Calculated properties

* GaIn3Se3S in P3m1, #156, Si replacing In (site 2 of 3), site fraction 1/12: PBE+D3(BJ) lattice parameter a 3.913 Å, lattice constant c 16.15 Å, average nearest-neighbor distance at the 4-coordinate dopant site 2.440 Å, change in cell volume per atom -1.075 %
* NbTiSi4 in F222, #22: DFT-PBEsol lattice parameter a 4.778 Å, b 8.244 Å, lattice constant c 8.584 Å, volumetric mass density 4.972 g/cc, nearest-neighbor distance averaged over all atoms 2.535 Å, separation of the closest pair of atoms 2.519 Å
* GeSi3O8 in Cmmm, #65: DFT-PBE lattice parameter a 6.051 Å, b 6.103 Å, lattice constant c 5.495 Å
* IrO2 in P42/mnm, #136, W replacing Ir, site fraction 1/8: DFT-r2SCAN lattice parameter a 4.544 Å, lattice constant c 3.162 Å, average nearest-neighbor distance at the 6-coordinate dopant site 1.944 Å, change in cell volume per atom 1.158 %